With RPBE at r2SCAN's lattice, we obtain for a complex of a nitrogen atom occupying an oxygen lattice site and a silicon atom occupying a hafnium lattice site in HfO$_2$ in Pca2$_1$, no. 29 (q = -1, 4-coordinate O site, point group C1) (remark: the structure may be metastable in r2SCAN) an average distance between the defect Si atom and 3 neighboring O atoms of 1.707 Å and a length of the defect's N-Si bond of 1.779 Å. Calculations on a complex of a nitrogen atom occupying an oxygen lattice site and a silicon atom occupying a lanthanum lattice site in hexagonal La$_2$O$_3$ in P$\bar{3}$m1, no. 164 (0 charge state, O site with coordination number 4, point group C1, pseudo-Cs) with r2SCAN yield an average distance between the defect Si atom and 3 neighboring O atoms of 1.686 Å, a length of the defect's N-Si bond of 1.708 Å and a total spin moment m$_{spin}$ of 0 μ_B. Calculations on a complex of a nitrogen atom occupying an oxygen lattice site and a silicon atom occupying a gallium lattice site in monoclinic Ga$_2$O$_3$ (q = 0, O (4-fold) and Ga (4-fold) sites, Cs symmetry) with r2SCAN yield an average distance between the defect Si atom and 3 neighboring O atoms of 1.672 Å, a length of the defect's N-Si bond of 1.708 Å and a total spin moment m$_{spin}$ of 0 μ_B.